Computed values

Li9NS3 (Pm-3m); r2SCAN meta-GGA; ε∞: 4.10; vibrational part of the static dielectric constant: 7.16; refractive index n: 2.03; birefringence magnitude: 0.000; optical reflectivity at photon energies below Eg: 0.115; clamped-ion polarisability: 20.0 Å³ per formula unit
olivine-type Mg2SiSe4; r2SCAN meta-GGA; ε∞: 5.48; vibrational part of the static dielectric constant: 4.61; refractive index n: 2.34; birefringence magnitude: 0.124; optical reflectivity at photon energies below Eg: 0.161; clamped-ion polarisability: 23.5 Å³ per formula unit
CsCu3S2 (P-3m1); r²SCAN and r²SCAN+rVV10; ε∞: 5.01; vibrational part of the static dielectric constant: 1.45; refractive index n: 2.24; birefringence magnitude: 0.512; optical reflectivity at photon energies below Eg: 0.146; clamped-ion polarisability: 21.5 Å³ per formula unit
NaCuTe (P4/nmm); r2SCAN meta-GGA (remark: has imaginary modes); ε∞: 7.49; refractive index n: 2.74; birefringence magnitude: 0.285; optical reflectivity at photon energies below Eg: 0.216; clamped-ion polarisability: 11.0 Å³ per formula unit; maximum polar-mode LO frequency ωLO: 182 cm^-1
Sr4SnO6 (R-3c); HSE06 hybrid DFT; ε∞: 3.48; refractive index n: 1.86; birefringence magnitude: 0.035; optical reflectivity at photon energies below Eg: 0.091; clamped-ion polarisability: 18.4 Å³ per formula unit
YPSe2S2 (P-1); r²SCAN and r²SCAN+rVV10; ε∞: 5.45; vibrational part of the static dielectric constant: 2.74; refractive index n: 2.33; birefringence magnitude: 0.334; optical reflectivity at photon energies below Eg: 0.160; clamped-ion polarisability: 21.8 Å³ per formula unit
Ge3SiO8 (P3_221); r2SCAN meta-GGA; ε∞: 2.79; vibrational part of the static dielectric constant: 2.76; refractive index n: 1.67; birefringence magnitude: 0.022; optical reflectivity at photon energies below Eg: 0.063; clamped-ion polarisability: 14.2 Å³ per formula unit
Ba2AgSbO6 (I4/m); HSE06 hybrid DFT; ε∞: 5.91; refractive index n: 2.43; birefringence magnitude: 0.535; optical reflectivity at photon energies below Eg: 0.174; clamped-ion polarisability: 21.6 Å³ per formula unit
Mg2TeSe (I-42d); r²SCAN and r²SCAN+rVV10; ε∞: 4.67; vibrational part of the static dielectric constant: 2.37; refractive index n: 2.16; birefringence magnitude: 0.003; optical reflectivity at photon energies below Eg: 0.135; clamped-ion polarisability: 15.5 Å³ per formula unit
GeVF4 (Pmn2_1); HSE06 hybrid DFT; ε∞: 2.79; refractive index n: 1.67; birefringence magnitude: 0.046; optical reflectivity at photon energies below Eg: 0.063; clamped-ion polarisability: 7.39 Å³ per formula unit
ZnBeTe2 (Pmn2_1); r²SCAN and r²SCAN+rVV10; ε∞: 7.38; vibrational part of the static dielectric constant: 1.94; refractive index n: 2.72; birefringence magnitude: 0.034; optical reflectivity at photon energies below Eg: 0.213; clamped-ion polarisability: 16.3 Å³ per formula unit
Ba2VSi2O8 (P4bm); r²SCAN+U and HSE06; ε∞: 3.03; vibrational part of the static dielectric constant: 7.57; refractive index n: 1.74; birefringence magnitude: 0.014; optical reflectivity at photon energies below Eg: 0.073; clamped-ion polarisability: 18.2 Å³ per formula unit
Sr3TiV2O9 (C2); r²SCAN+U and HSE06; ε∞: 5.50; vibrational part of the static dielectric constant: 74.8; refractive index n: 2.34; birefringence magnitude: 0.042; optical reflectivity at photon energies below Eg: 0.162; clamped-ion polarisability: 25.1 Å³ per formula unit
La2CoTi3O10 (I-4m2); HSE06 hybrid DFT; ε∞: 4.85; refractive index n: 2.20; birefringence magnitude: 0.042; optical reflectivity at photon energies below Eg: 0.141; clamped-ion polarisability: 26.6 Å³ per formula unit
KLaSiS4 (P2_1/m); HSE06 hybrid DFT; ε∞: 4.27; refractive index n: 2.07; birefringence magnitude: 0.231; optical reflectivity at photon energies below Eg: 0.121; clamped-ion polarisability: 22.0 Å³ per formula unit
magnesium indium telluride (MgIn2Te4) (I-4); HSE06 hybrid DFT; ε∞: 7.29; refractive index n: 2.70; birefringence magnitude: 0.033; optical reflectivity at photon energies below Eg: 0.211; clamped-ion polarisability: 39.8 Å³ per formula unit
barium tetrachloroaluminate (BaAl2Cl8) (P2/c); HSE06 hybrid DFT; ε∞: 2.49; refractive index n: 1.58; birefringence magnitude: 0.036; optical reflectivity at photon energies below Eg: 0.050; clamped-ion polarisability: 25.7 Å³ per formula unit
Cs7Au5O2 (Immm); r2SCAN meta-GGA; ε∞: 4.23; vibrational part of the static dielectric constant: 5.54; refractive index n: 2.06; birefringence magnitude: 0.072; optical reflectivity at photon energies below Eg: 0.120; clamped-ion polarisability: 62.2 Å³ per formula unit
Ca2WO5 (P2_1/c); r2SCAN meta-GGA (remark: has imaginary modes); ε∞: 4.20; refractive index n: 2.05; birefringence magnitude: 0.044; optical reflectivity at photon energies below Eg: 0.118; clamped-ion polarisability: 12.6 Å³ per formula unit; maximum polar-mode LO frequency ωLO: 804 cm^-1
Sr2GdRuO6 (I4/m); HSE06 hybrid DFT; ε∞: 4.93; refractive index n: 2.22; birefringence magnitude: 0.013; optical reflectivity at photon energies below Eg: 0.144; clamped-ion polarisability: 18.9 Å³ per formula unit
C6H3Li2N3O7 (P2_1); r²SCAN and r²SCAN+rVV10; ε∞: 2.64; vibrational part of the static dielectric constant: 2.40; refractive index n: 1.62; birefringence magnitude: 0.241; optical reflectivity at photon energies below Eg: 0.057; clamped-ion polarisability: 18.0 Å³ per formula unit
MgAl6O10 (Cm); r2SCAN meta-GGA; ε∞: 2.95; vibrational part of the static dielectric constant: 5.41; refractive index n: 1.72; birefringence magnitude: 0.004; optical reflectivity at photon energies below Eg: 0.070; clamped-ion polarisability: 14.9 Å³ per formula unit [expt.: MgAl6O10 (spinel, Fd-3m): refractive index = 1.7266 (at 589 nm, synthetic, MgO.3Al2O3)]
Pb2VO2F5 (P-1); r2SCAN meta-GGA; ε∞: 3.66; vibrational part of the static dielectric constant: 21.4; refractive index n: 1.91; birefringence magnitude: 0.143; optical reflectivity at photon energies below Eg: 0.098; clamped-ion polarisability: 16.2 Å³ per formula unit
Ca3BCNCl2 (Pnma); HSE06 hybrid DFT; ε∞: 3.82; refractive index n: 1.95; birefringence magnitude: 0.172; optical reflectivity at photon energies below Eg: 0.104; clamped-ion polarisability: 17.2 Å³ per formula unit